First-principles data

vdW-DF2 run on Zr3VN (space group C2/m) finished: density of states within about 0.2 eV of the Fermi energy = 0.858 states/eV per atom